Simulation summary

DFT (r2SCAN) gives a Ga atom (bonded to 4 O; 3.25 Å from the defect) at an O vacancy holding one H (charge -1; as H on metal; the missing O was bonded to 3 Ga; nearest metals Ga at 1.9 Å, Ga at 2.1 Å, Ga at 2.2 Å, Ga at 3.2 Å and Ga at 3.3 Å) in amorphous In-Ga oxide (In:Ga = 1:5) (remark: such values missed their lab check; a learned potential made the glass; metals trap two of the electrons, and in HSE06 such forms are almost never as stable as charge +1) a C_Q(⁷¹Ga) of -16.9 MHz and an EFG tensor asymmetry of 0.54.
HSE06 ΔSCF on r2SCAN+rVV10 geometries predicts that a surface Ti atom (bonded to 5 O, and to N of the adsorbate; 0.7 Å below the adsorbate-free surface's top heavy atom) beside intact adsorbed NH3 on clean (101) face of TiO2 in the anatase structure (coverage 0.86 per nm²) (remark: its calibration, in a metal, may not carry over; less sure for a transition metal in a compound) has a Ti 2p3/2 BE (vs. E_vac of the adsorbate-free surface, one-point calibration to experiment) of 463.69 eV.